crystal & space group & functional & result \\
\hline
C$_{12}$H$_{16}$N$_{2}$O$_{4}$S$_{2}$ & P2$_{1}$ & r2SCAN+rVV10 & N 2p orbital occupancy per atom 3.6; VBM-referenced center of mass of the occupied N 2p partial DOS -6.22 eV; S 3p orbital occupancy per atom 3.5; VBM-referenced center of mass of the occupied S 3p partial DOS -2.41 eV \\
LaSc$_{2}$Ag & P4/mmm & r2SCAN & Ag 4d orbital occupancy per atom 9.7; mean energy of the filled silver 4d states measured from the Fermi level -5.21 eV \\